Formula  Space group  System  Functional  Remark  Net magnetic moment [μB/atom]
CoTa2O6  P42/mnm  +1.5% uniaxial strain along [100]  SCAN  -  0.3
Bi<sub>2</sub>AlFeO<sub>6</sub>  R3, No. 146  -3% uniaxial strain along [0001]  mBJ  not the ground state  0.5
B2 CuZr  -  -  PBEsol  -  0.0
InVSe<sub>4</sub>  P2/m, No. 10  +4.5% shear strain between [001] and [010]  LDA  -  0.0
IrCo<sub>3</sub>  P-6m2, No. 187  -  LDA  -  1.1
Fe9Co7  Pm-3m  -1.6% uniaxial strain along [110]  PBE  -  2.3
K<sub>2</sub>Mn<sub>2</sub>O<sub>3</sub>  P2<sub>1</sub>/c, No. 14  -2.25% biaxial strain in the (100) plane  PBE  -  1.4
L12 NdPt<sub>3</sub>  -  -  PBEsol  -  0.7
MnFePtNi  Pmmm  -3% uniaxial strain along [001]  PBEsol  -  0.0
Fe<sub>2</sub>SeTe  C222, No. 21  -  PBEsol  -  0.0
FeTe  F-43m, No. 216  -  PBEsol  not the ground state  1.3
Rb<sub>2</sub>Co<sub>2</sub>As<sub>2</sub>O<sub>7</sub>  Imm2, No. 44  -  r2SCAN  -  0.0
RuCo<sub>2</sub>Ni  P4/mmm, No. 123  -  optB88-vdW  -  0.9
Na2VMn2O7  P-1  -  r2SCAN  -  0.6
Mn<sub>2</sub>NiP<sub>2</sub>O<sub>8</sub>  P2<sub>1</sub>/c, No. 14  -  PBE+U  -  0.6
TaNbTiVO<sub>8</sub>  Cm, No. 8  -  LDA  -  0.2
Fe<sub>3</sub>N<sub>4</sub>  Fd-3m, No. 227  on the lattice of Fe3O4  LDA  -  0.2
LuVAg  Fmm2, No. 42  on the lattice of LuVCd  PBEsol  -  0.0
TiMoPt3Co3  P-4m2  on the lattice of TiMoRu3Co3  revTPSS  -  0.2
BiVSe<sub>4</sub>  Cm, No. 8  at 0.5 GPa  r²SCAN+rVV10  -  0.1
CrSbS<sub>3</sub>  P3m1, No. 156  -  PBE  -  0.6
α-MnSe  Fm-3m  -  LDA (VWN)  not the ground state  2.2
Fe<sub>4</sub>SnGe<sub>7</sub>  Amm2, No. 38  +2% biaxial strain in the (100) plane, other dimensions held  PBEsol  -  0.4
WFe<sub>2</sub>Al  Fm-3m, No. 225  -  WC  not the ground state  0.2